r2SCAN with HSE06 band edges predicts that the B_O defect in ordered Hf0.5Zr0.5O2 (P-1) (an ordered alloy, on the 2i site with 1 Hf + 2 Zr + 1 O neighbours at a mean 2.20 Å) (remark: a charge may not be stable; the host's gap may be too narrow) has a transition level above valence band (+1/0) of 4.37 eV, a transition level below conduction band (+1/0) of 1.01 eV, a transition level above valence band (0/-1) of 4.43 eV and a transition level below conduction band (0/-1) of 0.94 eV.
HSE06 predicts that the Au_Si defect in 4H-carborundum (P63mc) (on the 2b site with 4 C neighbours at a mean 1.89 Å) (remark: spin-orbit coupling matters here, and is left out; less sure for a partly filled d or f shell; a charge may not be stable; the host's gap may be too narrow) has a transition level above valence band (+2/+1) of 0.03 eV and a transition level below conduction band (+2/+1) of 3.10 eV.
HSE06 gives the Cr_Hf defect in m-hafnium dioxide (in its lowest form at each charge) (remark: not checked against measurements) a transition level above valence band (0/-1) of 1.48 eV, a pressure coefficient of the transition level's height above the valence band (0/-1) of 12 meV/GPa and a pressure coefficient of the transition level's depth below the conduction band (0/-1) of -11 meV/GPa.
HISS gives B on Si's site next to interstitial Ni in diamond cubic Si (Fd-3m) (net spin 1 μB at charge 0 and 0 μB at charge -1) (remark: this method missed its lab check) a transition level above valence band (0/-1) of 0.93 eV and a transition level below conduction band (0/-1) of 0.49 eV.